Calculated properties

compound & symmetry & system & functional & result \\
\hline
YAgAs & P-6m2 & on the lattice of YPdAs & optB88-vdW & density of states within about 0.2 eV of the Fermi level 0.562 states/eV per atom; mean Fermi velocity 4.372 10⁵ m/s \\
ZrSnPtS6 & P3m1 & - & DD-r²SCANH & calculated smallest direct gap 2.080 eV \\
TiSi$_{4}$C$_{5}$ & Imm2 & - & DFT-r2SCAN & formation energy -0.28 eV/atom \\
V6NiPt & Pm-3 & - & MS1 & formation energy -0.35 eV/atom \\